DFT results

an O vacancy near the interface of amorphous SiO2 on amorphous InGaZnO4, 4.3 Å into the amorphous SiO2 from interface 2, at a site bonded to 2 Si
functional: DFT (r2SCAN)
remark: one site in one model; a metastable level in HSE06; not converged with the cell's size; the same calculation in HSE06 missed its lab check
thermodynamic transition level ε(+1/0) relative to the valence band maximum of amorphous InGaZnO₄: 0.55 eV